aluminium selenide(1 1 0) surface in Cc, no. 9
functional: DFT-r2SCAN
remark: may be polar
surface energy: 0.4 J/m²